DFT results

DFT (PBEsol) gives BaGaRh2 in R-3m a phonon-limited resistivity at 300 K of 49 μΩ cm.

r2SCAN meta-GGA gives MgYCuGa in F-43m a phonon-limited resistivity at 300 K of 17 μΩ cm.

DFT (PBEsol) predicts that YTi3 in Cmcm has a phonon-limited resistivity at 300 K of 74 μΩ cm.

DFT (PBEsol) gives AgCTaTi in R3m (remark: doubtful) a phonon-limited resistivity at 300 K of 62 μΩ cm.

r2SCAN meta-GGA gives C3Nb4 in C2/m a phonon-limited resistivity at 300 K of 26 μΩ cm.

DFT (PBEsol) gives Sc2ZnIn in Fm-3m a phonon-limited resistivity at 300 K of 32 μΩ cm.

DFT (PBEsol) predicts that C2TiZr in P4/mmm has a phonon-limited resistivity at 300 K of 21 μΩ cm.

DFT (PBEsol) predicts that MoW in Amm2 has a phonon-limited resistivity at 300 K of 5 μΩ cm.

DFT (PBEsol) predicts that AlN2Nb4Ru in P-6m2 has a phonon-limited resistivity at 300 K of 62 μΩ cm.

DFT (PBEsol) predicts that IrRu in P4/nmm (using the RuNi cell parameters) has a phonon-limited resistivity at 300 K of 4 μΩ cm.

DFT (PBEsol) gives Ge4MoTi in C2/m (using the VMoGe4 cell parameters) a phonon-limited resistivity at 300 K of 14 μΩ cm.

r2SCAN meta-GGA gives Ir3PtSc4 in I4/mmm a phonon-limited resistivity at 300 K of 7 μΩ cm.

DFT (PBEsol) predicts that Hf4AlC2Se in P-6m2 has a phonon-limited resistivity at 300 K of 17 μΩ cm.

DFT (PBEsol) gives Ga4Mg in I4/m a phonon-limited resistivity at 300 K of 13 μΩ cm.

r2SCAN meta-GGA gives CuGeHfSi in P4/nmm a phonon-limited resistivity at 300 K of 19 μΩ cm.

DFT (PBEsol) gives Ru2V3W in P4/mmm a phonon-limited resistivity at 300 K of 56 μΩ cm.